Nb2 Pd1 Pt1 in P4/mmm | PBEsol | resistivity times mean free path, ρλ (in the basal plane) 7.777 10⁻¹⁶ Ω m² | resistivity times mean free path, ρλ (along c) 8.155 10⁻¹⁶ Ω m² | Poisson's ratio (Hill average) 0.304
Mo1 P1 in P-6m2 | PBEsol | resistivity times mean free path, ρλ (in the basal plane) 12.45 10⁻¹⁶ Ω m² | resistivity times mean free path, ρλ (along c) 8.978 10⁻¹⁶ Ω m²
Sc4Zr in I4/m | PBEsol | resistivity times mean free path, ρλ (in the basal plane) 14.34 10⁻¹⁶ Ω m² | resistivity times mean free path, ρλ (along c) 15.86 10⁻¹⁶ Ω m² | Poisson's ratio (Hill average) 0.287 | longitudinal speed of sound in a polycrystal 5.143 km/s | transverse speed of sound in a polycrystal 2.812 km/s | elastic Debye temperature 327.9 K
PtIrAl2 in I-4m2 | r2SCAN+rVV10 | resistivity times mean free path, ρλ (in the basal plane) 10.81 10⁻¹⁶ Ω m² | resistivity times mean free path, ρλ (along c) 11.96 10⁻¹⁶ Ω m²
Cu1 Sb1 Sr1 in P-6m2, in the unit cell of SrPtSb | PBEsol | resistivity times mean free path, ρλ (in the basal plane) 57.83 10⁻¹⁶ Ω m² | resistivity times mean free path, ρλ (along c) 80.96 10⁻¹⁶ Ω m²
In1 Ir1 Rh1 Zr1 in I-4m2 | r2SCAN | resistivity times mean free path, ρλ (in the basal plane) 110.9 10⁻¹⁶ Ω m² | resistivity times mean free path, ρλ (along c) 6.285 10⁻¹⁶ Ω m²
Ag1 Ti2 in I4/mmm | vdW-DF-cx | resistivity times mean free path, ρλ (in the basal plane) 18.01 10⁻¹⁶ Ω m² | resistivity times mean free path, ρλ (along c) 10.20 10⁻¹⁶ Ω m²
LaScPt2Ga2 in P-3m1 | PBEsol | resistivity times mean free path, ρλ (in the basal plane) 17.23 10⁻¹⁶ Ω m² | resistivity times mean free path, ρλ (along c) 12.39 10⁻¹⁶ Ω m² | Poisson's ratio (Hill average) 0.371 | longitudinal speed of sound in a polycrystal 3.891 km/s | transverse speed of sound in a polycrystal 1.763 km/s | elastic Debye temperature 220.3 K
NbNiGe in P63mc | PBEsol | resistivity times mean free path, ρλ (in the basal plane) 63.81 10⁻¹⁶ Ω m² | resistivity times mean free path, ρλ (along c) 9.273 10⁻¹⁶ Ω m² | Poisson's ratio (Hill average) 0.289 | longitudinal speed of sound in a polycrystal 5.884 km/s | transverse speed of sound in a polycrystal 3.204 km/s | elastic Debye temperature 440.0 K
Nb1 Ta2 W3 in P4/mmm | PBEsol | resistivity times mean free path, ρλ (in the basal plane) 6.478 10⁻¹⁶ Ω m² | resistivity times mean free path, ρλ (along c) 7.504 10⁻¹⁶ Ω m² | Poisson's ratio (Hill average) 0.356 | longitudinal speed of sound in a polycrystal 4.681 km/s | transverse speed of sound in a polycrystal 2.215 km/s | elastic Debye temperature 291.4 K
Ru1 Ta2 in I4/mmm | PBEsol | resistivity times mean free path, ρλ (in the basal plane) 6.997 10⁻¹⁶ Ω m² | resistivity times mean free path, ρλ (along c) 10.93 10⁻¹⁶ Ω m²
CaF2-type CoSi2, (001) plane strained biaxially by +2% | AM05 | resistivity times mean free path, ρλ (in the basal plane) 9.021 10⁻¹⁶ Ω m² | resistivity times mean free path, ρλ (along c) 9.979 10⁻¹⁶ Ω m² | energy relative to the unstrained cell 7.387 meV/atom | mean in-plane stress, positive in tension 4.801 GPa
In1 Ta3 in P4/mmm, under uniaxial strain of +1.6% in the [001] direction | r2SCAN | resistivity times mean free path, ρλ (in the basal plane) 13.20 10⁻¹⁶ Ω m² | resistivity times mean free path, ρλ (along c) 33.62 10⁻¹⁶ Ω m² | energy relative to the unstrained cell 2.062 meV/atom | uniaxial stress, positive in tension 2.264 GPa
BaRhAg2 in R-3m | r2SCAN | resistivity times mean free path, ρλ (in the basal plane) 13.71 10⁻¹⁶ Ω m² | resistivity times mean free path, ρλ (along c) 53.78 10⁻¹⁶ Ω m²
Ta2 Ti1 in I4/mmm | N12 | resistivity times mean free path, ρλ (in the basal plane) 4.163 10⁻¹⁶ Ω m² | resistivity times mean free path, ρλ (along c) 5.539 10⁻¹⁶ Ω m²
Pd in Fm-3m, +0.8% uniaxial strain along [111] | rSCAN | resistivity times mean free path, ρλ (in the basal plane) 4.308 10⁻¹⁶ Ω m² | resistivity times mean free path, ρλ (along c) 4.763 10⁻¹⁶ Ω m² | energy relative to the unstrained cell 0.494 meV/atom | uniaxial stress, positive in tension 1.369 GPa
HfZrTiN2 in R3m | PBEsol | resistivity times mean free path, ρλ (in the basal plane) 25.80 10⁻¹⁶ Ω m² | resistivity times mean free path, ρλ (along c) 14.41 10⁻¹⁶ Ω m² | Poisson's ratio (Hill average) 0.259 | longitudinal speed of sound in a polycrystal 6.465 km/s | transverse speed of sound in a polycrystal 3.685 km/s | elastic Debye temperature 519.2 K
Hf1 In1 Zr1 in I4mm | r2SCAN | resistivity times mean free path, ρλ (in the basal plane) 8.779 10⁻¹⁶ Ω m² | resistivity times mean free path, ρλ (along c) 18.38 10⁻¹⁶ Ω m²
Ba1 Ca2 Mg1 in P4/mmm | r2SCAN | resistivity times mean free path, ρλ (in the basal plane) 17.99 10⁻¹⁶ Ω m² | resistivity times mean free path, ρλ (along c) 17.12 10⁻¹⁶ Ω m²
trigonal BaSi2 in P-3m1 | PBEsol | resistivity times mean free path, ρλ (in the basal plane) 18.51 10⁻¹⁶ Ω m² | resistivity times mean free path, ρλ (along c) 25.22 10⁻¹⁶ Ω m²
Au3 V1 in P4/mmm | r2SCAN (remark: not the ground state; doubtful) | resistivity times mean free path, ρλ (in the basal plane) 7.024 10⁻¹⁶ Ω m² | resistivity times mean free path, ρλ (along c) 13.37 10⁻¹⁶ Ω m²
Cu in R-3m | PBEsol | resistivity times mean free path, ρλ (in the basal plane) 6.719 10⁻¹⁶ Ω m² | resistivity times mean free path, ρλ (along c) 6.990 10⁻¹⁶ Ω m²
In1 Ni1 Y2 in P4/mmm | PBEsol | resistivity times mean free path, ρλ (in the basal plane) 13.19 10⁻¹⁶ Ω m² | resistivity times mean free path, ρλ (along c) 13.29 10⁻¹⁶ Ω m² | Poisson's ratio (Hill average) 0.301 | longitudinal speed of sound in a polycrystal 4.270 km/s | transverse speed of sound in a polycrystal 2.279 km/s | elastic Debye temperature 270.3 K
Hf1 Mg1 Pd2 in P4/mmm | r2SCAN | resistivity times mean free path, ρλ (in the basal plane) 10.24 10⁻¹⁶ Ω m² | resistivity times mean free path, ρλ (along c) 7.870 10⁻¹⁶ Ω m²
Pd1 Rh2 V1 in P4/mmm | PBEsol | resistivity times mean free path, ρλ (in the basal plane) 8.130 10⁻¹⁶ Ω m² | resistivity times mean free path, ρλ (along c) 9.155 10⁻¹⁶ Ω m² | Poisson's ratio (Hill average) 0.277 | longitudinal speed of sound in a polycrystal 6.342 km/s | transverse speed of sound in a polycrystal 3.523 km/s | elastic Debye temperature 490.8 K
Au1 Pd2 Zn3 in P4/mmm | PBEsol | resistivity times mean free path, ρλ (in the basal plane) 10.87 10⁻¹⁶ Ω m² | resistivity times mean free path, ρλ (along c) 9.547 10⁻¹⁶ Ω m² | Poisson's ratio (Hill average) 0.382 | longitudinal speed of sound in a polycrystal 4.239 km/s | transverse speed of sound in a polycrystal 1.855 km/s | elastic Debye temperature 257.1 K
fcc Ir, under uniaxial strain of -2.25% in the [111] direction | r2SCAN+D3(BJ) | resistivity times mean free path, ρλ (in the basal plane) 3.630 10⁻¹⁶ Ω m² | resistivity times mean free path, ρλ (along c) 3.829 10⁻¹⁶ Ω m² | energy relative to the unstrained cell 15.51 meV/atom | uniaxial stress, positive in tension -16.10 GPa
Ba1 Mg2 Pt1 in R3m | r2SCAN | resistivity times mean free path, ρλ (in the basal plane) 15.66 10⁻¹⁶ Ω m² | resistivity times mean free path, ρλ (along c) 25.62 10⁻¹⁶ Ω m²
alpha-Ca, under uniaxial strain of -1.5% in the [111] direction | LDA | resistivity times mean free path, ρλ (in the basal plane) 14.48 10⁻¹⁶ Ω m² | resistivity times mean free path, ρλ (along c) 18.32 10⁻¹⁶ Ω m² | energy relative to the unstrained cell 0.929 meV/atom | uniaxial stress, positive in tension -0.546 GPa
MoNi in P4/mmm, on the lattice of MoIr | r2SCAN (remark: doubtful: the cells may be in different spin or electronic states, so their differences needn't come from the stated change) | resistivity times mean free path, ρλ (in the basal plane) 6.174 10⁻¹⁶ Ω m² | resistivity times mean free path, ρλ (along c) 9.819 10⁻¹⁶ Ω m²
Al3 Ca2 Rh1 in R-3m | PBEsol | resistivity times mean free path, ρλ (in the basal plane) 14.77 10⁻¹⁶ Ω m² | resistivity times mean free path, ρλ (along c) 14.72 10⁻¹⁶ Ω m² | Poisson's ratio (Hill average) 0.234 | longitudinal speed of sound in a polycrystal 6.257 km/s | transverse speed of sound in a polycrystal 3.688 km/s | elastic Debye temperature 454.1 K
Pd3 Pt1 in P-6m2 | PBEsol | resistivity times mean free path, ρλ (in the basal plane) 4.125 10⁻¹⁶ Ω m² | resistivity times mean free path, ρλ (along c) 7.504 10⁻¹⁶ Ω m² | energy relative to the Pm-3m structure 26.66 meV/atom